Calculated properties

pristine Ru(0001), full inhibitor layer of (3-aminopropyl)triethoxysilane (bound by APTES → SiC9H22NO3* + ½ H2), 1.57 nm² cell, 1.3 molecules per nm²
functional: r2SCAN+rVV10
mean length of the N-Ru bonds to the surface: 2.19 Å
mean length of the C-Ru bonds to the surface: 2.17 Å
mean length of the O-Ru bonds to the surface: 2.31 Å
mean Bader charge of a molecule's largest adsorbed fragment: -0.39 e
change in the cell's dipole moment from the uninhibited surface (positive if its positive end points outward): 2.18 e Å

corundum-type gallium oxide, substitutional magnesium on the gallium site (Mg_Ga), charge -1, no free-carrier scattering, 1e20 defects/cm³
functional: r2SCAN + T-matrix and Boltzmann transport
remark: this method missed its lab check on dopants that give free carriers; the defect's scattering is probably a little low
mean phonon-defect scattering rate (1.5 THz): 0.11 ns⁻¹
mean phonon-defect scattering rate (2 THz): 0.33 ns⁻¹
mean phonon-defect scattering rate (3 THz): 2.2 ns⁻¹
mean phonon-defect scattering rate (4 THz): 16 ns⁻¹
mean phonon-defect scattering rate (6 THz): 57 ns⁻¹
mean phonon-defect scattering rate (8 THz): 66 ns⁻¹

interstitial H in amorphous In-Ga-Zn oxide (In:Ga:Zn = 3:1:2), 168-atom sample no. 5
functional: DD-PBE0 + transition-state theory with r2SCAN prefactors
remark: a learned potential made the glass; the activation energy is too high, to judge by measurements; the highest saddle's energy is only estimated
activation energy of the defect's diffusivity (charge +1, 100 to 400 °C): 1.15 eV
log10 of the diffusivity's Arrhenius prefactor in cm²/s (charge +1, 100 to 400 °C): -1.4

ordered Hf0.5Zr0.5O2 [#65], substitutional tungsten on the zirconium site (W_Zr)
functional: r2SCAN with HSE06 band edges
remark: spin-orbit coupling matters here, and is left out; less sure for a partly filled d or f shell; the host's gap may be too narrow
transition level above valence band (+2/+1): 3.05 eV
transition level below conduction band (+2/+1): 2.25 eV
transition level above valence band (+1/0): 3.55 eV
transition level below conduction band (+1/0): 1.75 eV
transition level above valence band (0/-1): 4.00 eV
transition level below conduction band (0/-1): 1.30 eV

gas-phase dissociation SiBr(NMe2)3 → SiBr(NMe2)2 + NMe2
functional: r2SCAN-D4//ωB97X-D3(BJ)
remark: not checked against measurements
bond dissociation energy at 0 K: 3.75 eV

TiSi2 [Fddd], (111) surface, outer planes as cut: Si/Si/Si/Si at depths of 0.0/0.9/1.2/2.2 Å, axes: 4.8 × 8.3 × 8.5 Å
functional: optB88-vdW//rev-vdW-DF2
remark: not checked against measurements
work function: 4.68 eV
lab value: TiSi2 (Fddd): work function 4 eV (approximate mid-value of reported values)

bare Mo(110) versus amorphous SiO2 with 4.1 OH per nm², initial uptake of MoOF4 after the inhibitor aniline (100 Pa; a full layer wherever it stays), precursor at 10 Pa
functional: transition-state theory on optB88-vdW//r2SCAN+rVV10 (no better than guessing on published processes)
remark: r2SCAN+rVV10 missed its lab check on sticking probabilities; first steps on ideal surfaces, not a film's selectivity; one patch of a glass that a learned potential made; the limits are for a further step that takes 1 s or no time; the slab has a lower form; this approach missed its lab check on selectivity
lower limit of log10 of the uptake rate on Mo(110) over that on SiO2 (250 °C): -3.6
lower limit of log10 of the uptake rate on Mo(110) over that on SiO2 (400 °C): -5.9
lower limit of log10 of the uptake rate on Mo(110) over that on SiO2 (550 °C): -5.0
upper limit of log10 of the uptake rate on Mo(110) over that on SiO2 (250 °C): 0.1
upper limit of log10 of the uptake rate on Mo(110) over that on SiO2 (400 °C): -0.8
upper limit of log10 of the uptake rate on Mo(110) over that on SiO2 (550 °C): -0.6

H3PO4-assisted aqueous-phase reaction Ge(GeH3)(OH)2-GeH3 + H2O (Ge–Ge cleavage, Ge cluster model), 3 further explicit waters, etchant at 1 mol/L, an alternative to the lowest path found, direct path with no adduct
functional: ωB97M-V/SMD//B3LYP-D4
remark: this method missed its lab check; ωB97M-V's barriers for Ge and SiGe are far above those from measured etch rates
Gibbs energy barrier at 25 °C (largest rise from the reactants or any minimum reached first): 146.8 kJ/mol

H3PO4-mediated Al–O bond scission in the Al2O3 model cluster Al(OH)2(H2O)-OAl(OH)2(H2O) in water, 3 further explicit waters, etchant at 1 mol/L, a path on which the metal first binds the new group
functional: PBE0-D3(BJ)/SMD//B3LYP-D4
remark: this method missed its lab check; the change with temperature is unreliable; the metal has fewer neighbors than in many solids, so may react far more easily than its film; the metal may hold too few waters; ωB97M-V's barriers on metals are below measured ones; forms with a further bridge, which can be much lower, were left out
log10 of the Eyring rate per bond in s⁻¹ (80 °C, 1 mol/L of etchant): 6.0
log10 of the Eyring rate per bond in s⁻¹ (160 °C, 1 mol/L of etchant): 7.3

the gas-phase reaction NbBr5 + NH3 → NbBr4(NH2) + HBr
functional: PBE0-D3(BJ)
remark: not checked against measurements; the barrier from the reactants' complex may be much higher
activation enthalpy at 298 K (one step, from separated reactants): 30.2 kJ/mol
activation entropy at 298 K and 1 bar (one step, from separated reactants): -147 J/(mol K)

bare monoclinic HfO2(001), etch step *HfF2 + HF(g) → *HfF2-F + H (on 1 O) (HF splitting its H-F bond; once the site has reacted with 2 HF), 1.06 nm² cell
functional: HSE06-D3(BJ)//r2SCAN+rVV10
remark: not checked against measurements; other bonds change too; the surface is metastable, as it has a lower form
energy of the same dissociation (from the separated reactants to its lowest product found, which may be bonded otherwise than in the equation): -1.47 eV

the reaction AlCl3* + CoCl2* → AlCl4* + CoCl* on Al/Co-terminated CoAl(110)
functional: RPBE//rev-vdW-DF2
remark: this method puts whole depositions too far uphill; a bond is so stretched that an adsorbate may be little more than its pieces; the program warned about an electronic state
reaction energy (each species adsorbed separately): -0.69 eV

gas-phase reaction Al(acac)3 + HF → AlF(acac)2 + Hacac, acac: acetylacetonato
functional: ωB97M-V//PBE0-D3(BJ)
remark: not checked against measurements
reaction enthalpy at 298 K: 21.2 kJ/mol
Gibbs energy of reaction at 298 K and 1 bar: -1 kJ/mol
Gibbs energy of reaction at 500 K and 1 bar: -16 kJ/mol
Gibbs energy of reaction at 700 K and 1 bar: -31 kJ/mol

amorphous ternary oxide containing indium and gallium in a mole ratio of 1 to 1, O atom (bonded to 2 In and 1 Ga at 1.88 to 2.12 Å), defect-free, quenched sample 1
functional: HSE06 on r2SCAN geometries
remark: such values missed their lab check; a learned potential made the glass
quadrupole coupling C_Q of ¹⁷O: 6.12 MHz

amorphous ternary oxide containing gallium and zinc in a mole ratio of 1 to 1, Zn atom (neighbours O at 1.91, 2.00, 2.05 and 2.16 Å; H at 1.76 Å; nearest metal Zn at 2.88 Å; 1.76 Å from the defect) at interstitial H (charge 0; as H on metal; nearest metals Zn at 1.8 Å, Zn at 1.9 Å, Ga at 2.5 Å, Ga at 3.2 Å and Zn at 3.5 Å)
functional: HSE06 on r2SCAN geometries
remark: a learned potential made the glass; the structure isn't a minimum in HSE06; the isotropic part lacks core polarization; this form is never the stable one in HSE06
isotropic ⁶⁷Zn hyperfine coupling: -37.4 MHz
principal ⁶⁷Zn hyperfine value (smallest in size): -22.7 MHz
principal ⁶⁷Zn hyperfine value (middle in size): -37.7 MHz
principal ⁶⁷Zn hyperfine value (largest in size): -52.0 MHz

a-InGaZnO4 functionalized with OH at 6.9 groups/nm², O atom (in C5H8InO3; bonded to H and In; accepting an H bond from O) of the adsorbed product of the step O-In(acac)2* + H2O → O-In(OH)(acac)* + Hacac (earlier: In(acac)3 binds at O-H and loses acac as Hacac), coverage 0.86 per nm²
functional: HSE06 ΔSCF on r2SCAN+rVV10 geometries
remark: its lab check passed, but had no case like this; one small patch, and a learned potential made the glass; the surface is metastable, as it has a lower form; the product may have lower forms
core-level O 1s binding energy (from the vacuum level of the adsorbate-free surface, calibrated to one measured line): 535.91 eV
core-level O 1s binding-energy shift (relative to the substrate's own line): 1.38 eV

stack of two oppositely oriented HfS2 monolayers halfway between the AbC AcB and AbC BaC arrangements, under a vertical pressure of 2 GPa, sites lettered from the bottom, anions in capitals
functional: HSE06-D3(BJ) on r2SCAN+rVV10 geometries
remark: not checked against measurements; sensitive to the layer spacing, which this method didn't relax
energy (enthalpy) relative to AbC AcB stacking: 29.34 meV per unit cell

bare (100) face of TiN, reaction Mo(NMe2)4 → C8H23MoN4* + H* (by C-H scission, on the surface's metal atoms; Mo(NMe2)4 = tetrakis(dimethylamido)molybdenum), 1.16 nm² cell
functional: r2SCAN+rVV10
remark: crowded by its periodic images
Bader charge of the reacting C atom at the transition state: 0.28 e
Bader charge of the reacting H atom at the transition state: -0.19 e

CHC adsorbed on Ni/Si-terminated NiSi(010) (axes b < a < c)
functional: r2SCAN+rVV10//rev-vdW-DF2
remark: the same calculation in rev-vdW-DF2 missed its lab check
formation energy (against CH4(g) and H2(g)): 3.03 eV

amorphous In-Zn oxide (In:Zn = 1:3), O atom (neighbours Zn at 1.97 Å (which has 3 O), In at 2.10 Å (5 O), In at 2.21 Å (6 O), Zn at 2.23 Å (4 O); 2.64 Å from the defect) at an O vacancy holding one H (charge +1; as H on metal; the missing O was bonded to 4 Zn; nearest metals Zn at 1.7 Å, Zn at 2.0 Å, Zn at 2.4 Å, Zn at 2.6 Å and Zn at 3.4 Å)
functional: r²SCAN
remark: not checked against measurements; a learned potential made the glass; includes a lasting rearrangement of the glass; without the cell's charged background, about 0.2 eV higher per unit of positive charge; with the core hole its sign may differ
initial-state O 1s binding-energy shift (relative to its element's mean in the defect-free film): 0.27 eV
initial-state O 1s binding-energy shift (relative to the same atom without the defect): 0.57 eV

gas-phase dissociative ionization e⁻ + Mg(OH)(OMe) → Mg(OH) + OCH3⁺ (rearranged) + 2 e⁻
functional: ωB97M-V//ωB97X-D3(BJ)
remark: not checked against measurements
thermochemical threshold energy at 0 K: 11.24 eV

amorphous In-Ga-Zn oxide (In:Ga:Zn = 1:1:4), Zn atom (bonded to 3 O and 1 H; to 4 O without the defect; 1.75 Å from the defect) at interstitial H (charge -1; as H on metal; nearest metals Zn at 1.7 Å, Zn at 1.8 Å, Zn at 2.2 Å, Zn at 2.7 Å and Zn at 2.9 Å)
functional: LAK on r2SCAN geometries
remark: such values missed their lab check; a learned potential made the glass; usually not the lowest form at this charge
quadrupole coupling C_Q of ⁶⁷Zn: 12.3 MHz

gas-phase dissociative ionization e⁻ + Ag(PMe3) → Ag + PMe3⁺ + 2 e⁻
functional: CCSD(T)//ωB97X-D3(BJ)
remark: not checked against measurements
thermochemical threshold energy at 0 K: 8.37 eV

HF-induced Si–Si bond scission in the silicon model cluster Si(SiH3)(OH)F–SiH3 in the aqueous phase, 3 further explicit waters, etchant at 1 mol/L, associative path
functional: PBE0-D3(BJ)/SMD//B3LYP-D4
remark: this method missed its lab check; the change with temperature is unreliable
log10 of the Eyring rate per bond in s⁻¹ (80 °C, 1 mol/L of etchant): 0.1